| Formula | Space group | Case | Theory | Remark | Result |
|---|---|---|---|---|---|
| HfCrFe2 | P4/mmm | - | r²SCAN | without LO-TO splitting | highest phonon wavenumber at q = 0 (without LO–TO splitting) 292 1/cm |
| BaSrHf2O6 | Imm2 | on the lattice of BaSrTi2O6 | GGA-PBEsol | - | average nearest-neighbor distance 2.084 Å; average nearest-neighbor distance at the 6-coordinate Hf site 2.001 Å |